r²SCAN predicts that an O atom (bonded to 2 In and 1 Ga; 3.42 Å from the defect) at an O vacancy holding one H (charge +1; as H on metal; the missing O was bonded to 1 In, 1 Ga and 1 Zn; nearest metals Zn at 1.8 Å, Ga at 2.2 Å, In at 2.2 Å, Ga at 3.2 Å and Zn at 3.7 Å) in InGaZnO4 in a low-density amorphous state at 4.75 g/cm³ (remark: such values missed their lab check; a learned potential made the glass) has a quadrupole coupling C_Q of ¹⁷O of 5.49 MHz and a field-gradient asymmetry η of 0.10.
LAK on r2SCAN geometries predicts that an O atom (bonded to 2 In and 1 Ga at 1.81 to 2.14 Å) in amorphous oxide with a metal composition of In:Ga:Zn = 2:2:1 (quenched sample no. 8, free of defects) (remark: such values missed their lab check; a learned potential made the glass; the sign means little, as η is near 1) has a quadrupole coupling C_Q of ¹⁷O of 3.83 MHz.
LAK on r2SCAN geometries gives an O atom (bonded to 2 In and 2 Ga; to 1 In and 2 Ga without the defect; 3.04 Å from the defect) at an O vacancy holding one H (charge +1; as H on metal; the missing O was bonded to 1 In, 1 Ga and 2 Zn; nearest metals In at 1.9 Å, Zn at 2.0 Å, Zn at 2.1 Å, Ga at 2.2 Å and Ga at 3.6 Å) in amorphous oxide with a metal composition of In:Ga:Zn = 2:1:1 (remark: such values missed their lab check; a learned potential made the glass) a quadrupole coupling C_Q of ¹⁷O of 3.89 MHz.
r²SCAN gives an O atom (bonded to 2 In and 1 Zn; 3.70 Å from the defect) at interstitial H (charge +1; as a hydroxyl; nearest metals Zn at 2.4 Å, Zn at 2.4 Å, Zn at 2.6 Å, Zn at 2.7 Å and Zn at 2.7 Å) in a-InZnO (In:Zn = 1:5) (remark: such values missed their lab check; a learned potential made the glass) a quadrupole coupling C_Q of ¹⁷O of -4.84 MHz and a field-gradient asymmetry η of 0.77.
r²SCAN predicts that an O atom (bonded to 1 In and 2 Zn; to 1 In and 3 Zn without the defect; 2.97 Å from the defect) at an O vacancy (charge 0; the missing O was bonded to 3 In and 1 Zn; nearest metals In at 2.0 Å, In at 2.4 Å, Zn at 2.6 Å, In at 2.8 Å and Zn at 3.4 Å) in a-InZnO (In:Zn = 1:1) (remark: such values missed their lab check; a learned potential made the glass) has a quadrupole coupling C_Q of ¹⁷O of 4.17 MHz and a field-gradient asymmetry η of 0.52.
HSE06 on r2SCAN geometries predicts that an O atom (bonded to 1 Ga and 2 Zn; 3.04 Å from the defect) at interstitial H (charge +1; as a hydroxyl; nearest metals Zn at 2.2 Å, Zn at 2.4 Å, Ga at 2.4 Å, Zn at 2.5 Å and Zn at 2.5 Å) in amorphous oxide with a metal composition of In:Ga:Zn = 1:3:2 (remark: such values missed their lab check; a learned potential made the glass) has a quadrupole coupling C_Q of ¹⁷O of 5.70 MHz.
r2SCAN with semicore states predicts that an O atom (bonded to 1 Ga and 3 Zn at 1.92 to 2.15 Å) in a-GaZnO (Ga:Zn = 1:5) (quenched sample no. 1, free of defects) (remark: such values missed their lab check; a learned potential made the glass) has a quadrupole coupling C_Q of ¹⁷O of -2.33 MHz.
LAK on r2SCAN geometries gives an O atom (bonded to 2 Ga and 1 Zn; to 2 Ga and 2 Zn without the defect; 2.34 Å from the defect) at an O vacancy holding two H (charge 0; as two H on metals; the missing O was bonded to 1 Ga and 3 Zn; nearest metals Zn at 1.6 Å, Ga at 1.9 Å, Zn at 1.9 Å, Zn at 3.0 Å and Zn at 3.2 Å) in a-GaZnO (Ga:Zn = 1:2) (remark: such values missed their lab check; a learned potential made the glass; the sign means little, as η is near 1) a quadrupole coupling C_Q of ¹⁷O of 4.77 MHz.